Calculated properties

r2SCAN+rVV10 gives Pb₄Y₃F₁₇ (R-3) a hydrolysis energy (forming HF) of 0.68 eV per H₂O.

r2SCAN+rVV10 gives RbAgF₅ (P2₁) (anion: F) a hydrolysis energy (forming HF) of -2.88 eV per H₂O.

r2SCAN predicts that Rb₃Cd₂As₂F₁₃ (C2/m) (anion: F) has a hydrolysis energy (forming HF) of 0.23 eV per H₂O.

r2SCAN+rVV10 predicts that Cs₃W₅S₁₀F₃ (P-1) (anion: F) has a hydrolysis energy (forming HF) of -0.25 eV per H₂O.

r2SCAN+D4 gives (SO₂)(SOF₂) (P1) (anion: F) a hydrolysis energy (forming HF) of -0.45 eV per H₂O.

r2SCAN gives PbThF₆ (P321) (anion: F, start: crystal) (remark: the crystal is unstable) a hydrolysis energy (forming HF) of 0.79 eV per H₂O.